Computed values

Task: estimate the DFT-r2SCAN result for chalcopyrite MgSiAs2 (102).
Answer: adsorption energy of whole H2 in r2SCAN -0.11 eV

Task: estimate the DFT-r2SCAN result for perovskite YTiO3 (100).
Answer: adsorption energy of whole H2 in r2SCAN -0.12 eV